Calculated properties

baddeleyite-type hafnia, indium-zirconium pair (In<sub>Hf</sub>–Zr<sub>Hf</sub>), charge 0, spin 1/2, about C1 symmetry, nucleus: Zr with 7 O at 2.02 to 2.27 Å, part of the defect, 3.87 Å from the atom with the most spin; PBEsol on HSE06 geometries (remark: the isotropic part lacks core polarization); axial ⁹¹Zr hyperfine coupling b (A∥ = a + 2b) -0.06 MHz
ordered Mg<sub>0.125</sub>Zn<sub>0.875</sub>Se (F-43m, No. 216), iron replacing zinc (Fe<sub>Zn</sub>), an ordered alloy, on the 24g site with 4 Se neighbours at a mean 2.46 Å, with the pure elements as reservoirs; HSE06 (remark: a hybrid suits this metal reservoir poorly; not checked against measurements); formation energy with Fermi level in mid gap 0.39 eV; most stable charge with Fermi level in mid gap 0.00 e; formation energy with Fermi level at valence band top (charge +1) 0.04 eV; formation energy with Fermi level at valence band top (charge 0) 0.39 eV
additional Mo atom in BPSG containing three B and two P atoms for every 14 Si atoms, charge +1, mean over cells' lowest sites; r2SCAN (remark: the glass is a bond-switching model); Bader charge of Mo 1.52 e; net spin moment 3 μB
N-on-O substitution near the SiO<sub>2</sub>/polar GaN interfaces, 2.6 Å into the amorphous SiO2 from interface 2, the N face, (000-1), of GaN against SiO2, at a site bonded to 2 Si; HSE06 (remark: one site in one model); net spin moment (charge state +1) 0.00 μB; length of the N atom's shortest bond, to O (charge state +1) 1.473 Å; intrinsic atomic orbital (IAO) charge of the N atom (charge state +1) -0.63 e
aqueous cleavage of the Si-H bond of Si(OSiH3)(SiH3)2-H (a cluster model of silicon's native oxide) by HF with H3O⁺, 3 further explicit waters, etchant at 1 mol/L, its parts already together, associative path; r2SCAN-D4/SMD//B3LYP-D4 (remark: this method missed its lab check); Gibbs energy of the product complex relative to the separated reactants (25 °C) -56.5 kJ/mol
dangling bond on twofold Hf-coordinated O with H added near the interface between amorphous HfO<sub>2</sub> and a WS<sub>2</sub> monolayer, 1.5 Å into the amorphous HfO2 from interface 2; HISS (remark: one site in one model; a lower structure may be missing; not checked against measurements); binding energy (positive if bound) relative to a free H atom (charge 0 before and after) 5.12 eV; binding energy (positive if bound) relative to a free H atom (Fermi level at the VBM of monolayer WS2) 4.95 eV; binding energy (positive if bound) relative to a free H atom (Fermi level at mid-gap of monolayer WS2) 4.23 eV; binding energy (positive if bound) relative to a free H atom (Fermi level at the CBM of monolayer WS2) 3.16 eV
a single Bi adatom on bare InP(110); r2SCAN+rVV10 (remark: this method missed its lab check on barriers; a lower route may have been missed); hopping diffusion barrier in the easiest direction 0.386 eV
Al3Ir (P63/mmc), free-standing 1.16 nm thick (0001) film, 9 atomic layers, both faces Al-terminated and cut 1.32 Å above the next Al/Ir layer; RPBE on rescaled r2SCAN geometries (remark: not checked against measurements); excess energy over the bulk crystal (0 K) 0.213 eV/atom; excess energy per nominal surface area (0 K) 1.27 J/m²